PET-OMAD-S (machine-learned potential) gives PtAl in Pnma a highest zone-centre vibration of the computed cell of 313.1 cm⁻¹. hybrid DFT (HSE06) gives MgHg3Te4 in P-43m a highest zone-centre vibration of the computed cell of 241.5 cm⁻¹.